Computed values

| Crystal | Symmetry | System | Theory | Calculated bandgap energy [eV] |
|---|---|---|---|---|
| TiSc2S4 | Cmmm, no. 65 | same cell size and shape as Sc2HfS4 | r²SCAN | 0.00 |